Calculated properties

Sc3Ir2In3 (P-62m), neutral Sc vacancy (VSc), 24-atom cell, chemical potentials of the pure elements by DFT-PBEsol (remark: doubtful) => E_form 3.9 eV
La3Pd2Ag (R-3c), neutral Ag on the Pd site (AgPd), 24-atom cell, chemical potentials of the pure elements by DFT-PBEsol => E_form 1.2 eV